First-principles data

crystal & symmetry & case & functional & thermopower S with 1e+18 carriers/cm³ at 300 K [μV/K] & thermopower S with 1e+19 carriers/cm³ at 300 K [μV/K] & thermopower S with 1e+20 carriers/cm³ at 300 K [μV/K] & thermopower S with 1e+21 carriers/cm³ at 300 K [μV/K] \\
\hline
Zn$_{2}$GeS$_{4}$ & I-42m & free carriers (electrons) & r2SCAN+SOC & -416 & -243 & -142 & -63 \\